First-principles data

r²SCAN+U run on Rb4Ni3F10 in I4/mmm finished: shortest Ni–F bond length = 2.00 Å, shortest Rb–F bond length = 2.85 Å
r2SCAN run on Ta2GeC in R3m finished: shortest Ta–C bond length = 2.19 Å, shortest Ta–Ge bond length = 2.69 Å
r²SCAN+rVV10 run on PPbS4Tl in P21/m finished: shortest P–S bond length = 2.04 Å, shortest Pb–S bond length = 2.88 Å, shortest Tl–S bond length = 3.19 Å
r²SCAN+U run on KCuCl2F in I4/mcm finished: shortest Cu–F bond length = 1.93 Å, shortest Cu–Cl bond length = 2.27 Å, shortest K–Cl bond length = 3.22 Å
r2SCAN run on MgHf2Zn2 in P4/mbm finished: shortest Zn–Zn distance = 2.57 Å, shortest Hf–Zn bond length = 2.72 Å, shortest Mg–Zn bond length = 2.87 Å
r2SCAN run on AgInMg3 in Pm-3m finished: shortest Mg–Ag bond length = 2.88 Å, shortest Mg–In bond length = 3.04 Å, shortest Mg–Mg distance = 3.14 Å
r2SCAN run on CaGaInSn in Pmmm finished: shortest Ca–Ga bond length = 3.20 Å, shortest In–Sn bond length = 3.20 Å
r2SCAN run on IrSiS in P21 finished: shortest Si–S bond length = 2.27 Å, shortest Ir–Si bond length = 2.31 Å, shortest Ir–S bond length = 2.34 Å